Calculations on the Auᵢ[0] defect in Hf₄AuS₈ (I-4m2) (vs. pure elements, 26 atoms/cell) with PBEsol yield an E_f of 0.95 eV. Calculations on Li₄SrBi₂ (R-3m) with HSE12 yield a calculated minimum direct band gap of 1.593 eV. Calculations on the Ga_Zn defect (site 2 of 3) in ordered SrZn₂In₀.₅Al₁.₅ (C222) (on 1 of 12 sublattice sites) with vdW-DF-cx (remark: doubtful: it includes the strain energy of another functional's geometry) yield an energy of substitution of -0.40 eV. Calculations on a neutral Rb interstitial in Cs2RbAlCl6 (Fm-3m) (30-atom cell, from the pure elements) with LDA (remark: doubtful: it includes the strain energy of another functional's geometry) yield an E_f of 0.47 eV. Calculations on a neutral Se vacancy (next to 2 Sn and 1 Zr) in ZrSnS2Se2 (Cc) (24-atom cell) with r²SCAN yield a calculated ε(lowest unoccupied) − ε(highest occupied) of 0.139 eV. Calculations on the (101) surface of Sc4ZrNi5 (P4/mmm) (12.2 Å film) with r²SCAN yield a work function φ of 3.73 eV. Calculations on Cl substituting for Br in Fr2ScTlBr6 (Fm-3m) (1 in 24) with PET-MAD-S 1.6 (machine-learned potential) yield an energy of substitution of -0.41 eV. Calculations on Gd substituting for La in K3LaF6 (C2/m) (1 in 4) with PBEsol yield a net μ_spin per cell of 7 Bohr magnetons and a largest atomic spin magnetic moment of 6.848 Bohr magnetons. Calculations on Sc₄TaN₅ (Immm) with PBEsol yield a density of states N(E) averaged over approximately EF ± 0.4 eV of 0.193 states/eV per atom. With MACE-MPA-0 (machine-learned potential), we obtain for La₄PtCu₃ (Pmm2) a formation energy from the elements of -0.44 eV per atom. Calculations on Pd₃AgCu₂ (P-3m1) with HSE06 yield a density of states N(E) averaged over approximately EF ± 0.2 eV of 0.318 states/eV per atom. With PBEsol, we obtain for Co3NiMn4 (Im-3m) a net magnetic moment μ of 2.10 μB per atom. With LDA, we obtain for the Li_Mg defect in SrMg₂Rh₂ (I4/mmm) (on 1 of 10 sublattice sites) a density of states N(E) averaged over approximately EF ± 0.4 eV of 0.716 states/eV per atom. With r²SCAN, we obtain for Fe₅CoPdPt₃ (Pmm2) a density of states N(E) averaged over approximately EF ± 0.4 eV of 0.683 states/eV per atom, an electron spin polarization in an energy window around EF of -65.20 %, a largest atomic spin magnetic moment of 3.326 Bohr magnetons and an enthalpy of mixing ΔH_mix from the Pmmm end members Fe₅CoPt₄ and Fe₅CoPd₄ of -5.340 meV atom⁻¹. Calculations on the (100) surface plane of ordered Mg₀.₅Zn₀.₅S (Pmn2₁) (11.7 Å slab) with HSE06 yield a surface energy γ of 0.48 J/m^2. With HSE06, we obtain for K₂PdH₃Br (Amm2) a calculated band gap of 3.60 eV.